formula	symmetry	system	theory	²⁷Al quadrupolar coupling constant [MHz]	Voronoi atomic spin population ρ [electrons]
wurtzite AlN	P63mc	Ti on Al's site next to Y on Al's site, charge -1, spin 1, about Cs symmetry, nucleus: Al with 4 N at 1.89 to 1.92 Å, 2.85 Å from the atom with the most spin	PBEsol on HSE06 geometries	-1.75	0.041
α-alumina	-	Ta atom occupying an Al lattice site (Ta_Al), charge -1, spin 3/2, about C3 symmetry, nucleus: Al with 6 O at 1.79 to 2.01 Å, 3.24 Å from the atom with the most spin, mean of 3 alike	PBEsol on HSE06 geometries	-4.94	0.010